Calculated properties

crystal & case & theory & remark & Y-O bond length (min) [Å] & largest bonded Y–O distance [Å] & yttrium–oxygen bond distance to the adsorbate [Å] \\
\hline
hydroxylated bixbyite Y2O3(111) surface with 3.1 bridging OH groups per nm² & surface Y atom (bonded to 5 O, and to O of the adsorbate; 1.5 Å below the adsorbate-free surface's top heavy atom; one of 2 alike) beside reacted hexafluoroacetylacetone (enol) (split into C5HF6O2 (on Y) and H (on O)), adsorbate coverage of 0.52 per nm² & r2SCAN+rVV10 & other products may be lower & 2.24 & 2.31 & 2.39 \\